Calculated properties

Compound	Symmetry	Case	Theory	Remark	e²qQ/h of ²⁷Al [MHz]	Spin density integrated over the atom's Voronoi cell [electrons]
wurtzite AlN	-	Mg-Ca pair (Mg_Al–Ca_Al), charge 0, spin 1, about Cs symmetry, nucleus: Al with 4 N at 1.83 to 1.92 Å, 1.92 Å from the atom with the most spin, mean of 2 alike	r2SCAN on HSE06 geometries	the ground state is unsure	7.02	-0.006
α-Al₂O₃	R3̄c	Hf-Hf pair (Hf_Al–Hf_Al), charge 0, spin 1, about Ci symmetry, nucleus: Al with 6 O at 1.77 to 2.03 Å, 3.32 Å from the atom with the most spin, mean of 2 alike	r2SCAN on HSE06 geometries	the ground state is unsure	-7.71	0.006